Calculations on the electron-induced loss of a singly charged chlorine cation from gas-phase SbClBr$_{2}$ leaving neutral SbBr$_{2}$ and 2 free electrons with CCSD(T)//ωB97X-D3(BJ) (remark: not checked against measurements) yield a minimum energy thermochemically required for the reaction at 0 K of 16.18 eV. Calculations on the dissociative attachment process e + BFBr → F⁻ + BBr in the gas phase with ωB97M-V//ωB97X-D3(BJ) (remark: not checked against measurements) yield a minimum energy thermochemically required for the reaction at 0 K of 2.08 eV. With r2SCAN-D4//ωB97X-D3(BJ), we obtain for the gas-phase dissociative ionization e⁻ + SiO2 → SiO + O⁺ + 2 e⁻ (remark: not checked against measurements) a minimum energy thermochemically required for the reaction at 0 K of 18.27 eV. Calculations on the gas-phase dissociative ionization e⁻ + TiEtCl2 → TiEtCl⁺ + Cl + 2 e⁻ with ωB97M-V//ωB97X-D3(BJ) (remark: not checked against measurements) yield a minimum energy thermochemically required for the reaction at 0 K of 11.58 eV. With CCSD(T)//ωB97X-D3(BJ), we obtain for the dissociative attachment process e + ClO$_{3}$ → O⁻ + ClO$_{2}$ in the gas phase (remark: not checked against measurements) a minimum energy thermochemically required for the reaction at 0 K of 0.11 eV. With ωB97M-V//ωB97X-D3(BJ), we obtain for the gas-phase dissociative ionization e⁻ + BCl2(NMe2) → BCl2 + NMe2⁺ + 2 e⁻ (remark: not checked against measurements; a ground state's spin is unsure; the ion is taken intact, though it has a lower isomer) a minimum energy thermochemically required for the reaction at 0 K of 14.24 eV. With ωB97M-V//ωB97X-D3(BJ), we obtain for the gas-phase dissociative ionization e⁻ + W(CO)5(NCMe) → W(CO)4(NCMe) + CO⁺ + 2 e⁻ (NCMe: acetonitrile) (remark: not checked against measurements) a minimum energy thermochemically required for the reaction at 0 K of 15.95 eV. With r2SCAN-D4//ωB97X-D3(BJ), we obtain for the ZrCl$_{3}$⁺ + CF$_{3}$ + 2e⁻ channel in electron ionization of gas-phase Zr(CF$_{3}$)Cl$_{3}$ (remark: not checked against measurements) a minimum energy thermochemically required for the reaction at 0 K of 10.43 eV. With PBE0-D3(BJ)//ωB97X-D3(BJ), we obtain for the gas-phase dissociative ionization e⁻ + WF6(NHMe2) → WF6 + HNMe2⁺ + 2 e⁻ (remark: not checked against measurements) a minimum energy thermochemically required for the reaction at 0 K of 8.66 eV. With r2SCAN-D4//ωB97X-D3(BJ), we obtain for the gas-phase dissociative ionization e⁻ + ReO(OMe) → ReO + OCH3⁺ (rearranged) + 2 e⁻ (remark: not checked against measurements; a ground state's spin is unsure; lacks the spin-orbit correction) a minimum energy thermochemically required for the reaction at 0 K of 12.14 eV. With PBE0-D3(BJ)//ωB97X-D3(BJ), we obtain for the TiCl⁺ + Br + 2e⁻ channel in electron ionization of gaseous TiClBr (remark: not checked against measurements) a minimum energy thermochemically required for the reaction at 0 K of 11.36 eV. Calculations on the gas-phase dissociative electron attachment e⁻ + Zn(SH)2 → Zn(SH) + SH⁻ with PBE0-D3(BJ)//ωB97X-D3(BJ) (remark: not checked against measurements) yield a minimum energy thermochemically required for the reaction at 0 K of 1.33 eV.